According to harmonic transition-state theory on rev-vdW-DF2, the reaction Ru(C6H6)(chd)* → Ru(chd)* + C6H6* on Al-terminated RuAl(100) precovered with 16.1 H per nm² (1.61 nm² cell, chd: 1,3-cyclohexadiene) (remark: this method missed its lab check on clean surfaces' barriers; DFT didn't follow the whole path; may be too fast, as any rise to the separated fragments isn't counted) has a log10 of the forward rate constant in s⁻¹ (200 °C) of -0.1, a log10 of the forward rate constant in s⁻¹ (300 °C) of 2.3 and a log10 of the forward rate constant in s⁻¹ (400 °C) of 3.9. At the harmonic transition-state theory on rev-vdW-DF2 level, the reaction SiI3N(C(CH3)(NCH(CH3)2))(CH(CH3)2)* → SiI2N(C(CH3)(NCH(CH3)2))(CH(CH3)2)* + I* on Ni/Si-terminated NiSi(010) (axes b < a < c) (remark: this method missed its lab check on barriers; the surface itself rearranges; a lower, chelated state may have been missed) shows a log10 of the forward rate constant in s⁻¹ (200 °C) of 9.6, a log10 of the forward rate constant in s⁻¹ (300 °C) of 9.9 and a log10 of the forward rate constant in s⁻¹ (400 °C) of 10.1. According to harmonic transition-state theory on optB88-vdW//rev-vdW-DF2, the reaction CHNH* → CNH* + H* on Al/Cu-terminated θ-CuAl2(101) (remark: the same calculation in rev-vdW-DF2 missed its lab check on barriers) has a log10 of the forward rate constant in s⁻¹ (200 °C) of -3.5, a log10 of the forward rate constant in s⁻¹ (300 °C) of -0.6, a log10 of the forward rate constant in s⁻¹ (400 °C) of 1.5 and a log10 of the backward rate constant in s⁻¹ (300 °C, per site at unit coverages) of 2.7. At the harmonic transition-state theory on RPBE//rev-vdW-DF2 level, the reaction CF2C(O)CC(CF2)O* → CF2C(O)CC(CF)O* + F* on Al/Cu-terminated η2-CuAl(001) (axes b < c < a) (remark: the saddle has no imaginary mode on a rigid slab) shows a log10 of the forward rate constant in s⁻¹ (200 °C) of 7.8, a log10 of the forward rate constant in s⁻¹ (300 °C) of 8.6, a log10 of the forward rate constant in s⁻¹ (400 °C) of 9.1 and a log10 of the backward rate constant in s⁻¹ (300 °C, per site at unit coverages) of -5.1. According to harmonic transition-state theory on RPBE//rev-vdW-DF2, AlMe2Cp(a) → AlMeCp(a) + CH3(a) over Al/Ir-terminated IrAl (110) (remark: an adsorbate's ring lies on the surface, and has nearly left its metal; close to its periodic image, so may depend on the cell's size) has a log10 of the forward rate constant in s⁻¹ (200 °C) of 9.3, a log10 of the forward rate constant in s⁻¹ (300 °C) of 10.0, a log10 of the forward rate constant in s⁻¹ (400 °C) of 10.4 and a log10 of the backward rate constant in s⁻¹ (300 °C, per site at unit coverages) of 5.1. According to harmonic transition-state theory on RPBE//rev-vdW-DF2, cyclo[CCCH2CH2CCHCH2CH2]* + * → cyclo[CCCH2CH2CCCH2CH2]* + H* over Ir(100) has a log10 of the forward rate constant in s⁻¹ (200 °C) of 11.7, a log10 of the forward rate constant in s⁻¹ (300 °C) of 11.9, a log10 of the forward rate constant in s⁻¹ (400 °C) of 12.1 and a log10 of the backward rate constant in s⁻¹ (300 °C, per site at unit coverages) of 7.0. According to harmonic transition-state theory on optB88-vdW//rev-vdW-DF2, the surface dissociation step Ti(CH3)Cl3* + * → Ti(CH3)Cl2* + Cl* on Si/Ti-terminated Ti5Si3(0001) (remark: the same calculation in rev-vdW-DF2 missed its lab check on barriers; the program warned about an electronic state; it probably has a faster way to split) has a log10 of the forward rate constant in s⁻¹ (200 °C) of 11.5, a log10 of the forward rate constant in s⁻¹ (300 °C) of 11.7, a log10 of the forward rate constant in s⁻¹ (400 °C) of 11.9, a log10 of the backward rate constant in s⁻¹ (300 °C, per site at unit coverages) of -4.7 and a log10 of the reaction probability per collision from the gas (300 °C) of 0.0. At the harmonic transition-state theory on rev-vdW-DF2 level, the elementary step SiH2Cl2* → SiHCl2* + H* on the Pt-precovered (17.7 per nm²) Si-terminated PtSi(011) surface, axes b < a < c (lateral cell area: 1.58 nm²) (remark: this method missed its lab check on clean surfaces' barriers; an adsorbed state may be short-lived; it may split as it lands) shows a log10 of the forward rate constant in s⁻¹ (200 °C) of 12.1, a log10 of the forward rate constant in s⁻¹ (300 °C) of 12.1 and a log10 of the forward rate constant in s⁻¹ (400 °C) of 12.1. According to harmonic transition-state theory on RPBE//rev-vdW-DF2, the reaction TiCp2* → Ti(cyclo[CCHCHCHCH])(Cp)* + H* on Si-terminated TiSi(210) (axes b < c < a) (remark: the surface itself rearranges) has a log10 of the forward rate constant in s⁻¹ (200 °C) of 11.8, a log10 of the forward rate constant in s⁻¹ (300 °C) of 12.2 and a log10 of the forward rate constant in s⁻¹ (400 °C) of 12.5. According to harmonic transition-state theory on r2SCAN+rVV10//rev-vdW-DF2, the reaction Al(EtCp)(CH3)* → Al(CH3)* + (EtCp)* on Al-terminated NiAl(100) (remark: the same calculation in rev-vdW-DF2 missed its lab check on barriers; an adsorbate's ring lies on the surface, and has nearly left its metal) has a log10 of the forward rate constant in s⁻¹ (200 °C) of 9.9, a log10 of the forward rate constant in s⁻¹ (300 °C) of 10.5 and a log10 of the forward rate constant in s⁻¹ (400 °C) of 11.0. According to harmonic transition-state theory on rev-vdW-DF2, the reaction MoCp2Cl2* → MoCpCl2* + (Cp)* on Mo(110) precovered with 14.3 Al per nm² (1.75 nm² cell) (remark: this method missed its lab check on clean surfaces' barriers; only an estimate, as no saddle converged; may be too fast, as any rise to the separated fragments isn't counted) has a log10 of the forward rate constant in s⁻¹ (200 °C) of 1.6, a log10 of the forward rate constant in s⁻¹ (300 °C) of 3.5, a log10 of the forward rate constant in s⁻¹ (400 °C) of 4.9 and a log10 of the reaction probability per collision from the gas (300 °C) of -0.2. At the harmonic transition-state theory on rev-vdW-DF2 level, the reaction CH3N(CH3)NH* → N(CH3)2* + NH* on Hf/N-terminated HfN(100) (remark: this method missed its lab check on barriers) shows a log10 of the forward rate constant in s⁻¹ (200 °C) of 6.0, a log10 of the forward rate constant in s⁻¹ (300 °C) of 7.4, a log10 of the forward rate constant in s⁻¹ (400 °C) of 8.3 and a log10 of the backward rate constant in s⁻¹ (300 °C, per site at unit coverages) of -4.5.